According to HSE06, Y on Al's site next to a vacancy of N in wurtzite AlN (P63mc) (charge -1, spin 1, about Cs symmetry, nucleus: Al with 3 N at 1.90 to 1.95 Å, 2.85 Å from the atom with the most spin) (remark: the ground state is unsure; the isotropic part lacks core polarization) has an isotropic component of the aluminum-27 hyperfine interaction of 138 MHz and a b(²⁷Al) = (A_∥ − A_iso)/2 of 9.51 MHz.